HSE06 with spin-orbit coupling where it matters, averaged at 300 K, over all directions run on Bi5KS8 (space group Cm, #8) finished: average hole effective mass (HSE06) = 1.11 m0
r2SCAN meta-GGA run on Ir2CaO6 (space group P-31m, #162) finished: formation energy per atom = -1.40 eV per atom
r2SCAN+rVV10 run on Hg2TeO4 (space group P21/c, #14) finished: cell volume per atom = 16.6 A^3/atom
r2SCAN+U run on CuV2O6 (space group P-1) finished: D_calc = 3.96 g/cm³, E_compound − E_competing phases = -4 meV/atom
r2SCAN+rVV10 run on HgIn2GeAs4 (space group I-42m), (102) surface finished: E_vac − E_VBM = 5.01 eV
r2SCAN+rVV10 run on In4P6S18 (space group P21/c, #14) finished: formation energy per atom = -0.49 eV per atom
r2SCAN meta-GGA run on Sn2Pr2O7 (space group Fd-3m, #227) (remark: 4f moments left out) finished: magnetic moment = 0.00 Bohr magnetons per atom
r2SCAN+DMFT at 600 K with no U on the anions, paramagnetic, at long wavelengths run on V2SrO6 (space group Pnma, #62) finished: long-wavelength refractive index from DMFT = 2.245
r2SCAN meta-GGA run on Ga3Rh2Sr (space group Cmcm, #63) finished: defect-free London length λL calculated with r2SCAN, including the spin-orbit correction if any = 63 nm, coherence length ξ of the defect-free superconductor from r2SCAN, with any correction for spin-orbit interaction = 4449 nm, λ × mean-squared phonon energy from r2SCAN (SOC correction included, if any) = 92 meV², logarithmic moment ω_log of the Eliashberg spectral function at the r2SCAN level, after any spin-orbit correction = 13.1 meV
r2SCAN meta-GGA run on ULa6O12(0001) (space group R-3, #148) finished: E_vac − E_VBM = 5.46 eV
r2SCAN meta-GGA run on Zr4GeSb7 (space group Pm, #6) finished: D_calc = 7.59 g/cm³, E_compound − E_competing phases = 2 meV/atom, cohesive energy = 4.35 eV per atom, D(EF) = 0.26 per eV per atom
r2SCAN+rVV10 run on TaCu3Se4(101) (space group I-42m, #121) finished: surface energy σ = 0.19 J/m²
r2SCAN meta-GGA run on W4TiZr(210) (space group F-43m, #216) finished: surface energy σ = 3.25 J/m²
Ziman's formula (on r2SCAN's electron-phonon coupling, with PBEsol's spin-orbit correction) run on Ta2C (space group P-31m, #162) finished: relative increase in electron-phonon resistivity with temperature at 300 K in r²SCAN (spin-orbit correction included, if any) = 0.388 % per K
r2SCAN meta-GGA run on MoNb3(210) (space group Fm-3m, #225) finished: surface energy σ = 2.66 J/m²
DD-r2SCANH with spin-orbit coupling run on GaK3Te3 (space group P21/c, #14) finished: DD-r²SCANH direct–fundamental gap difference Eg,dir − Eg = 0.05 eV